CaPrO(BO3) (Pnma) | r2SCAN meta-GGA (remark: 4f levels left out) | energy above the ground-state hull: 21 meV atom⁻¹ | crystal density: 4.28 g/cc
LaAu₄Ga₂Al (R3̄m, no. 166) | r2SCAN meta-GGA | volume per atom: 19.6 A^3/atom
SrAg₂SnSe₂S₂ (C2, no. 5) | r2SCAN+rVV10 | energy above the ground-state hull: 27 meV atom⁻¹ | atomisation energy per atom: 3.75 eV atom⁻¹ | crystal density: 5.37 g/cc | E_form (SOC): -0.831 eV atom⁻¹
AuSb₂As (Pmm2, no. 25) | r2SCAN meta-GGA | formation enthalpy: -0.01 eV atom⁻¹